With CAM-B3LYP, we obtain for cubic Ti-Ir-Cd-Al compound TiIrCdAl (space group #216) a calculated band gap of 2.74 eV. Calculations on RbLiZnS2 (space group C2/c) with rVV10 yield a calculated band gap of 2.55 eV. With TASK, we obtain for orthorhombic ScTiNO2 (space group #24) a calculated band gap of 2.05 eV. With r2SCAN+rVV10, we obtain for orthorhombic SnSi2CGe2 (space group #44) a calculated band gap of 0.00 eV. With PBEsol+SOC, we obtain for cubic Zr-Ir-Co-Al compound ZrIrCoAl (space group #216) (+2.4% biaxial (001) strain at constant perpendicular cell length) a calculated band gap of 0.00 eV. Calculations on trigonal ordered PtS0.6SeTe0.4 (space group #156) (P = 2 GPa) with rVV10 yield a calculated band gap of 0.00 eV. Calculations on triclinic ordered AlSeBr0.25Cl0.25I0.5 (space group #1) with r2SCAN+D3(BJ)-ATM yield a calculated band gap of 2.39 eV. Calculations on monoclinic magnesium vanadium oxide MgV2O6 (space group #12) (P = 8 GPa) with PBEsol yield a calculated band gap of 2.46 eV. Calculations on orthorhombic Ba-Pd-In compound BaPdIn2 (space group #63) with optB88-vdW yield a calculated band gap of 0.00 eV. Calculations on Sc2B (space group P-3m1) with HSE06+D3(BJ) yield a calculated band gap of 0.00 eV. Calculations on Rb2TlKH4 (space group Cmmm) (on the lattice of CsRb2KH4) with revPBE0 yield a calculated band gap of 3.21 eV. Calculations on orthorhombic potassium sodium phosphide KNa2P (space group #59) (-0.75% biaxial strain parallel to (001)) with r2SCAN yield a calculated band gap of 0.70 eV. With evGW0@r2SCAN, we obtain for trigonal GaGeIO6 (space group #149) a calculated band gap of 3.12 eV. With LAK, we obtain for trigonal Nb-W compound NbW5 (space group #164) a calculated band gap of 0.00 eV. Calculations on triclinic calcium tin nitride Ca4SnN4 (space group #2) with HSE06 yield a calculated band gap of 2.21 eV. With PBEsol, we obtain for monoclinic ordered In0.75Ga0.25P0.25Sb0.75 (space group #6) (+4.5% shear, axes [001] and [010]) a calculated band gap of 0.00 eV. With r2SCAN, we obtain for rhombohedral LiBrF2 (space group #166) a calculated band gap of 1.05 eV. With rMGGAC, we obtain for monoclinic ZrW2S2Se4 (space group #5) a calculated band gap of 0.00 eV. With HSE06, we obtain for monoclinic molybdenum tantalum vanadium carbide Mo2TaVC2 (space group #8) a calculated band gap of 0.00 eV. Measurements on unstrained LaMg (Pm-3m) find a band gap of 0 eV (a metal, no gap). Calculations on orthorhombic La-Mg compound LaMg (space group #63) (fixed LaIn cell) with SG4 yield a calculated band gap of 0.00 eV. With SG4, we obtain for Ag2HgSnSe4 (space group I-42m) a calculated band gap of 0.00 eV. As measured, Zn2SiO4 (willemite, R-3) has a band gap of 5.4 eV. With HSE06, we obtain for Zn2SiO4-II a calculated band gap of 4.71 eV. Calculations on cubic perovskite MgTlF3 (P = 2 GPa) with LDA yield a calculated band gap of 3.83 eV. Calculations on trigonal platinum titanium niobium sulfide PtTiNb2S8 (space group #156) (+2.4% biaxial strain parallel to (0001)) with HSE06+D3(BJ) yield a calculated band gap of 0.00 eV.